Simulation summary

1. strontium calcium ruthenium oxide (Sr<sub>2</sub>CaRuO<sub>6</sub>) (space group P2<sub>1</sub>/c, #14): r²SCAN volume 13.6 Å³/atom
2. BiNbO3Se (space group P21/m): GGA-PBE net moment 0.00 μB/atom
3. lutetium nickel aluminum germanide (Lu<sub>3</sub>NiAl<sub>3</sub>Ge<sub>2</sub>) (space group P-62m, #189): r²SCAN net moment 0.00 μB/atom
4. CuNi(TeO3)2 (space group P21/c): r²SCAN net moment 0.00 μB/atom
5. Mg-Zr-Nb compound MgZr<sub>4</sub>Nb<sub>5</sub> (space group P4/mmm, #123): r²SCAN volume 20.6 Å³/atom
6. cesium silver fluoride (CsAg<sub>2</sub>F<sub>5</sub>) (space group C2/c, #15): r2SCAN+rVV10 largest atomic moment 0.43 μB, magnetisation 0.00 T, lead of parallel spins over the best other order -51 meV per magnetic atom
7. lanthanum iron arsenide (LaFe<sub>5</sub>As<sub>3</sub>) (space group P2<sub>1</sub>/m, #11): r²SCAN net moment 1.57 μB/atom
8. Ba<sub>3</sub>GeO<sub>5</sub> (space group I4/mcm, #140): GGA-PBE energy of formation -2.48 eV/atom
9. Heusler Co<sub>2</sub>FeGe (space group Fm-3m, #225), transition: Curie: PBE force theorem Curie-Weiss temperature by the force theorem 986 K, magnon bandwidth by the force theorem 578 meV, spin-wave stiffness by the force theorem 225 meV Å²
10. strontium hafnium titanium oxide (Sr<sub>2</sub>HfTiO<sub>6</sub>) (space group Fm-3m, #225): r2SCANh volume 12.8 Å³/atom
11. lutetium titanium oxide (Lu<sub>2</sub>TiO<sub>5</sub>) (space group P2<sub>1</sub>/m, #11): GGA-PBE net moment 0.00 μB/atom
12. NaLa3CdO6 (space group R-3c): r2SCANh volume 14.1 Å³/atom
13. Sm2Y2BiSb (space group I4mm): r²SCAN volume 30.0 Å³/atom
14. copper iron selenide (CuFeSe<sub>2</sub>) (space group P-42m, #111): r2SCAN+rVV10 density 5.53 g/cm³, energy above competing phases -55 meV/atom, cohesive energy 3.98 eV/atom; vs measured: CuFeSe2 (eskebornite, Pm-3m): density 5.35 g/cm³ (directly measured)
15. TlLuSe2 (space group R-3m): r2SCAN+rVV10 density 8.14 g/cm³, energy above competing phases -72 meV/atom, cohesive energy 4.63 eV/atom
16. Cs4Na4Ir2O9 (space group C2/m): r²SCAN volume 17.9 Å³/atom
17. potassium silver selenide (KAg<sub>3</sub>Se<sub>2</sub>) (space group C2/m, #12): r2SCAN+rVV10 bulk modulus 38 GPa
18. LuAuSe2 (space group P2/c): r2SCAN+rVV10 volume 24.9 Å³/atom
19. FeTaO4 (space group I41md): GGA-PBE net moment 0.00 μB/atom
20. gadolinium scandium ruthenium carbide (GdScRu<sub>6</sub>C<sub>2</sub>) (space group Fm-3m, #225): r²SCAN bulk modulus 240 GPa
21. LiCoFe4O8 (space group R3m): r2SCAN+U energy of formation -1.66 eV/atom
22. orthorhombic CrVO<sub>4</sub>: r2SCAN+rVV10 density 4.10 g/cm³, cohesive energy 5.88 eV/atom
23. Na3NiH5 (space group Cmcm): r²SCAN net moment 0.00 μB/atom
24. CsMn4As3 (space group P4/mmm): r2SCAN+rVV10 calculated band gap 0.62 eV
25. Li2(OH)2·H2O (space group Ama2): r2SCAN+rVV10 volume 7.1 Å³/atom
26. anti-K2NiF4-type Ca<sub>4</sub>As<sub>2</sub>O, spin-paired calculation: r²SCAN bulk modulus 62 GPa
27. Li4NiFe3O8 (space group C2/m): r²SCAN density 4.46 g/cm³, energy above competing phases 39 meV/atom, cohesive energy 4.76 eV/atom
28. KLiMn<sub>2</sub>Si<sub>4</sub>O<sub>12</sub> (space group C2, #5): r2SCAN+U density 3.21 g/cm³, energy above competing phases 12 meV/atom; vs measured: KLiMn2Si4O12 (norrishite 1M, C2/m): density 3.21 g/cm³ (single crystal, calculated from X-ray cell)
29. lithium nickel cobalt oxide (Li<sub>2</sub>NiCoO<sub>4</sub>) (space group P2/m, #10): r2SCAN+U size of the spin polarisation at Fermi level 100 %
30. magnesium zirconium fluoride (MgZrF<sub>6</sub>) (space group P4<sub>2</sub>/m, #84): DD-r2SCANH with spin-orbit coupling calculated band gap 11.60 eV
31. Zr-Co-Pb compound ZrCoPb (space group P-62m, #189): r²SCAN largest atomic moment 1.41 μB, magnetisation 0.00 T, size of the spin polarisation at Fermi level 0.0 %, lead of parallel spins over the best other order -96 meV per magnetic atom
32. CdHfTeO<sub>6</sub> (space group P321, #150): r2SCANh energy of formation -2.07 eV/atom